Calculated properties

Crystal; Symmetry; Case; Functional; Magnetic moment per atom [μ_B/atom]; experiment
Co₂FeSi; Fm3̄m, cubic; (001) plane strained biaxially by +2.25%, remaining dimensions unchanged; WC; 1.34; unstrained Co2FeSi (L2_1 Heusler, Fm-3m): saturation moment per atom = 1.5 μB
FeCl₄; Cmmm, orthorhombic; -; r²SCANh; 0.00; -